{"compound": "amorphous InGaZnO4", "system": "O atom (bonded to 1 Ga and 2 Zn; 3.01 Å from the defect) at an O vacancy holding one H (charge -1; as H on metal; the missing O was bonded to 1 Ga and 2 Zn; nearest metals Ga at 1.8 Å, Zn at 2.1 Å, In at 2.5 Å, Zn at 3.0 Å and Zn at 3.4 Å)", "method": "HSE06 on r2SCAN geometries", "remark": "such values missed their lab check; a learned potential made the glass; metals trap two of the electrons, and in HSE06 such forms are almost never as stable as charge +1; includes a lasting rearrangement of the glass; the sign means little, as η is near 1", "quadrupole coupling C_Q of ¹⁷O [MHz]": 3.66}